Calculated properties

[PBEsol] body-centered cubic K (110) surface, 14.8 Å thick film (remark: doubtful): ⟨dNN⟩ = 4.465 Å, minimum distance between any two atoms = 4.465 Å
[PBE] w-BN in P63mc, (11-20) surface, 5.1 Å film: ⟨dNN⟩ = 1.466 Å, film thickness (nucleus to nucleus) = 3.732 Å, minimum distance between any two atoms = 1.421 Å
[r2SCAN+D3(BJ)] CdCl2 in R-3m, atomically thin sheet, 3-layer: ⟨dNN⟩ = 2.643 Å, thickness between the outermost atoms = 14.65 Å, average layer spacing d_avg = 5.877 Å
[PBEsol] ZrCoBi (110) surface in F-43m, 6.5 Å thick film: ⟨dNN⟩ = 2.572 Å, film thickness (nucleus to nucleus) = 4.782 Å, minimum distance between any two atoms = 2.443 Å
[PBE+D3(BJ)] Pt3SSe5 in R3, atomically thin sheet, 2-layer: ⟨dNN⟩ = 2.470 Å, thickness between the outermost atoms = 7.619 Å, average layer spacing d_avg = 4.967 Å
[PBEsol] Ru, (111) film, about 11 Å thick, with Ir for the outermost Ru: ⟨dNN⟩ = 2.646 Å, thickness between the outermost atoms = 8.643 Å, distance from a substituted site to the nearest host atom in the film = 2.641 Å
[PBEsol] PbMgSSe (11-20) surface in R3m, 4.0 Å thick film: ⟨dNN⟩ = 2.525 Å, film thickness (nucleus to nucleus) = 2.136 Å, minimum distance between any two atoms = 2.432 Å
[PBE] ScCoTe (110) surface in F-43m, 6.4 Å thick film: ⟨dNN⟩ = 2.522 Å, film thickness (nucleus to nucleus) = 4.546 Å, minimum distance between any two atoms = 2.423 Å
[PBE+D3(BJ)] Bi3SbTe6 in Cm, atomically thin sheet, 1-layer slab: ⟨dNN⟩ = 3.056 Å, thickness between the outermost atoms = 7.562 Å, cell length a = 4.317 Å, length of lattice vector b = 7.493 Å
[PBE+D3(BJ)] InGaSe2 in P-3m1, atomically thin sheet, 2-layer: ⟨dNN⟩ = 2.573 Å, thickness between the outermost atoms = 13.30 Å, average layer spacing d_avg = 8.288 Å
[r2SCAN] AlBN2 (010) surface in Cm, 5.3 Å thick film: ⟨dNN⟩ = 1.523 Å, film thickness (nucleus to nucleus) = 5.721 Å, minimum distance between any two atoms = 1.334 Å
[PBEsol] AgTlSe2 (11-20) surface in R3m, 8.7 Å thick film: ⟨dNN⟩ = 2.570 Å, film thickness (nucleus to nucleus) = 7.323 Å, minimum distance between any two atoms = 2.508 Å